Calculated properties

the reaction TaNF3* → TaNF2* + F* on N-terminated ε-TaN(10-11)
functional: rev-vdW-DF2
Ta-F bond length in the transition state (breaking bond): 3.06 Å
abs(ν_imag) at the TS, rigid slab: 19 1/cm
transition-state net Bader charge of the adsorbate: -0.96 e
zero-point energy correction to the forward activation energy: -0.01 eV